DFT results

With r2SCAN, we obtain for Ba<sub>3</sub>Ru<sub>4</sub>Ga<sub>12</sub> (P4/mmm, no. 123) a theoretical bandgap of 0.00 eV.

Calculations on SiAs2Te4 (R-3m) with r²SCAN+D4 yield a D<sub>calc</sub> of 6.07 g/cc, an energy relative to the most stable decomposition products of 124 meV per atom and a Fermi-level density of states of 0.03 per eV per atom.

With r²SCAN+rVV10, we obtain for Cs<sub>2</sub>AsSe<sub>2</sub> (C2/m, no. 12) a ΔE<sub>f</sub> of -1.01 eV atom⁻¹.

Calculations on LaInN<sub>2</sub> (Pna2<sub>1</sub>, no. 33) with HSEsol yield a theoretical min. direct gap of 2.49 eV, a theoretical fundamental gap including spin–orbit effects of 2.28 eV, a D<sub>calc</sub> of 6.54 g/cc and an energy relative to the most stable decomposition products of 36 meV per atom.